DFT results

crystal & symmetry & case & theory & hole mass (harmonic mean over directions) [m_e] \\
\hline
Sn$_2$GeSeTe$_2$ & No. 156 & - & GLLB-SC & 0.250 \\
Sn$_2$SSe & No. 26 & two-dimensional (2D) nanosheet, 3 layers thick & rev-vdW-DF2 & 0.307 \\
MgZnSn$_2$O$_6$ & No. 146 & - & mBJ & 2.507 \\
Ga3AlAs4 & Pm & - & DFT (PBEsol) & 0.126 \\